With PBEsol, we obtain for ScYN2 (space group P4/mmm, No. 123) ([110] axis strained uniaxially by +1%) a calculated band gap of 0.00 eV.